When the band of the Si-O stretch of OH bonded to Si (mixed with the motion of the slab's own bonds; 3 modes per cell) at the reacting site after the step O-H* + HfI4 → O-HfI3* + HI on α-cristobalite SiO₂(101) slab bearing 4.9 single silanols (≡Si-OH) per square nanometer of surface (1.6 nm² supercell) is calculated with rev-vdW-DF2 (remark: not checked against measurements; the product may have lower forms), the per-cell infrared absorption intensity for light polarized normal to the surface is 25 km/mol.